Simulation summary

## CrPd5Au6 (001) surface (space group No. 71), 6.0-Å-thick slab
r²SCAN results
remark: not the ground state
net magnetization: 0.31 μB/atom

## cobalt monoxide (CoO) (space group No. 186)
BEEF-vdW results
remark: not the ground state
net magnetization: 0.63 μB/atom

## ordered GdNi4Si0.5Ge0.5 (space group No. 71)
HISS results
net magnetization: 1.55 μB/atom

## Sr2CoPtO6 (100) surface (space group No. 87), 10.5-Å-thick slab
HSE06 results
net magnetization: 0.30 μB/atom

## EuGa4 (100) surface (space group No. 139), 8.6-Å-thick slab
r²SCAN results
net magnetization: 1.40 μB/atom

## Sc4FeCo3, (100) film, ~9 Å thick ({110} of the parent cubic lattice), outermost Co replaced by Ni
HSE06 results
net magnetization: 0.16 μB/atom

## Mn2AlSi (100) surface (space group No. 139), 7.5-Å-thick slab
PBEsol results
net magnetization: 1.19 μB/atom

## PtNi2 (space group No. 141)
HSE06 results
net magnetization: 0.75 μB/atom